Computed values

Ga2Al3N5 (space group R3m)
functional: DFT (PBEsol)
elastic constant C13: 84.38 GPa
elastic constant C33: 420.0 GPa
elastic constant C44: 97.07 GPa
Poisson's ratio (Hill average): 0.258
Vickers hardness (empirical estimate): 17.12 GPa
longitudinal speed of sound in a polycrystal: 8.842 km/s

HfPtO4 (space group I41md)
functional: SG4
elastic constant C13: 205.3 GPa
elastic constant C33: 392.9 GPa
elastic constant C44: 86.37 GPa
Poisson's ratio (Hill average): 0.346
longitudinal speed of sound in a polycrystal: 5.784 km/s
transverse speed of sound in a polycrystal: 2.803 km/s

Mg2HgZnS4 (space group P-4m2)
functional: BEEF-vdW
elastic constant C13: 47.19 GPa
elastic constant C33: 69.95 GPa
elastic constant C44: 27.87 GPa
Poisson's ratio (Hill average): 0.337
longitudinal speed of sound in a polycrystal: 4.587 km/s
transverse speed of sound in a polycrystal: 2.276 km/s

MgAuCu2 (space group I-4m2)
functional: DFT (PBEsol)
elastic constant C13: 109.1 GPa
elastic constant C33: 158.1 GPa
elastic constant C44: 63.71 GPa
Drude plasma energy (mean over directions): 8.122 eV
Drude plasma energy (in the basal plane): 7.932 eV
Drude plasma energy (along c): 8.489 eV